First-principles data

PBEsol predicts that ZnHf2N3 (R3m) has a net magnetic moment of 0.00 μB per atom.
r2SCAN+rVV10 predicts that CsNaZnTe2 (C2/c) has a net magnetic moment of 0.00 μB per atom.
PBE predicts that ScMgGe (Pnma) has a net magnetic moment of 0.00 μB per atom.
r2SCAN gives LiYS2 (P-3m1) a net magnetic moment of 0.00 μB per atom.
r2SCAN predicts that Pd5InGe (P4/nmm) has a net magnetic moment of 0.00 μB per atom.
r2SCAN predicts that CuCdGaS3 (Cm) has a net magnetic moment of 0.00 μB per atom.
PBEsol gives 1T-nickel ditelluride a net magnetic moment of 0.00 μB per atom.
r2SCAN+rVV10 predicts that RbTaPdAs2 (P3m1) has a net magnetic moment of 0.00 μB per atom.
rev-vdW-DF2 predicts that TiSBr (Pmmn) has a net magnetic moment of 0.00 μB per atom.
vdW-DF-cx gives TeI (tellurium(I) iodide) (P-3m1) a net magnetic moment of 0.00 μB per atom.
r2SCAN gives Ba2OsN4 (P2_1/m) a net magnetic moment of 0.00 μB per atom.
r2SCAN gives La3Al2Si2 (Immm) a net magnetic moment of 0.00 μB per atom.
PBEsol gives NaPtSb (F-43m) a net magnetic moment of 0.00 μB per atom.
r2SCAN predicts that VNi3 (P6_3/mmc) has a net magnetic moment of 0.00 μB per atom.
r2SCAN+rVV10 predicts that NaSrAu2Sb2 (P-3m1) has a net magnetic moment of 0.00 μB per atom.
r2SCAN gives IrPdP6 (C2/m) a net magnetic moment of 0.00 μB per atom.
r2SCAN+rVV10 predicts that Cs3PdH4F (P4/mmm) has a net magnetic moment of 0.00 μB per atom.
r2SCAN+rVV10 predicts that Na2(NO3)Br (Pnma) has a net magnetic moment of 0.00 μB per atom.
r2SCAN predicts that LiOs2Si2 (I4/mmm) has a net magnetic moment of 0.00 μB per atom.
r2SCAN+U predicts that KNaNiF6 (F-43m) has a net magnetic moment of 0.00 μB per atom.
r2SCAN+rVV10 gives InTiO(PO4) (Pna2_1) a net magnetic moment of 0.00 μB per atom.
r2SCAN predicts that CaCu5-type YNi5 has a net magnetic moment of 0.32 μB per atom.
PBEsol predicts that SrZnGeO4 (I-4) has a net magnetic moment of 0.00 μB per atom.
r2SCAN predicts that NaCaPtAl (R3m) has a net magnetic moment of 0.00 μB per atom.